{"compound": "UCu2F6", "space_group": "No. 150", "method": "SevenNet-0 (machine-learned potential)", "frequency of the lowest Γ-point optical mode (negative values denote imaginary frequencies) [cm⁻¹]": 33.42}
{"compound": "ordered Ag2In0.5Ga0.5", "space_group": "No. 63", "system": "-1% biaxial strain in the (100) plane", "method": "DFT-r2SCAN", "maximum first-shell bond length around gallium [angstrom]": 2.913, "lattice strain perpendicular to the (100) planes [%]": 0.755}
{"compound": "ordered Zr2Co2Al0.5In0.5", "space_group": "No. 12", "method": "DFT-r2SCAN", "formation energy per atom [eV atom⁻¹]": -0.32}
{"compound": "Cu4Ag3Pt", "space_group": "No. 25", "method": "DFT-PBEsol", "volumetric mass density [g/cm³]": 11.58, "average nearest-neighbour interatomic distance [angstrom]": 2.616, "unit-cell edge length a [angstrom]": 3.818, "cell length b [angstrom]": 3.929, "c-axis lattice parameter [angstrom]": 7.386, "average of the 12 shortest interatomic distances from the Pt site [angstrom]": 2.710}
{"compound": "SnCdAg2Se3Te", "space_group": "No. 40", "method": "HLE17", "electronic density of states near the Fermi level (within about 0.4 eV) [states/eV per atom]": 0.373}
{"compound": "Hf3Ca4O10", "space_group": "No. 139", "system": "on the lattice of Sr4Hf3O10", "method": "mBJ", "electron effective mass [m0]": 0.74}
{"compound": "Y2O2Te", "space_group": "No. 139", "method": "DFT-PBEsol", "volume per atom [Å³ per atom]": 18.6}
{"compound": "Ti3Cu5Al2", "space_group": "P4/mmm", "method": "DFT-r2SCAN", "theoretical energy gap [eV]": 0.00}